1. Ca2YCu3 in P4/mmm: PBEsol formation energy from the elements -0.08 eV atom⁻¹
2. scandium nitride Sc3N2 in P-3m1: WC (remark: doubtful: it includes the strain energy of another functional's geometry) formation energy from the elements -1.70 eV atom⁻¹
3. CrCuTe4 in P2/m: LDA (remark: doubtful: it includes the strain energy of another functional's geometry) formation energy from the elements 0.02 eV atom⁻¹
4. Sc5Au intermetallic in C2/m: PET-MAD-S 1.6 (machine-learned potential) formation energy from the elements -0.27 eV atom⁻¹